DFT results

formula; space group; system; functional; remark; result
WTa3Ti2C3; P3m1, #156; -; DFT-PBEsol; -; mean atomic volume 13.0 A^3/atom
Li2KP; Pmmn, #59; -; PET-OMAD-S+D3(BJ) (machine-learned potential); without LO-TO splitting; maximum zone-center phonon frequency (no LO-TO splitting) 500 1/cm
IrNbTi2; P4_2/mmc, #131; -; SevenNet-l3i5 (machine-learned potential); -; bulk modulus B0 190 GPa
GaIn2Sc3N6; P3m1, #156; -; optPBE-vdW; -; formation energy from the elements -0.96 eV atom⁻¹
C2F6O3; P-1, #2; at p = 1.5 GPa; DD-RSH-CAM; -; computed VBM–CBM gap 12.85 eV
Ga3AgAs2S2; P-4m2, #115; -; DFT-PBEsol; -; lowest zone-center optical phonon frequency (negative if imaginary) 37.67 1/cm
HgCu2SiS2Se2; Fmm2; -; DFT-r2SCAN; -; computed minimum vertical band gap 0.533 eV
TiHf2CN2; I4/mmm, #139; -; DFT-r2SCAN; -; formation energy from the elements -1.68 eV atom⁻¹
NbSc2Si2; P4/mbm, #127; -; DFT-r2SCAN; -; formation energy from the elements -0.72 eV atom⁻¹
iron diboride; Pnma, #62; at p = 10 GPa; DFT-r2SCAN; without LO-TO splitting; maximum zone-center phonon frequency (no LO-TO splitting) 977 1/cm
Ag2RbFrTe2; P-3m1, #164; -; DFT-r2SCAN; without LO-TO splitting; maximum zone-center phonon frequency (no LO-TO splitting) 128 1/cm
InCu2Ca; Pmma, #51; -; DFT-HSE06; -; computed VBM–CBM gap 0.00 eV